Hf(OMe)4 adsorbed on Ru(0001), with a full layer of H in fcc hollows, molecular adsorption, coverage 0.99 nm⁻² / r2SCAN+rVV10 / net charge of the adsorbed species by Bader partitioning -0.01 e / work function change upon adsorption -0.90 eV
(CH3)3CN adsorbed on Mo(321) / rev-vdW-DF2 / net charge of the adsorbed species by Bader analysis -0.94 e / adsorption-induced work function change at a coverage of one adsorbate per 1.11 nm² -0.42 eV / highest harmonic vibrational frequency of the adsorbate 3006 1/cm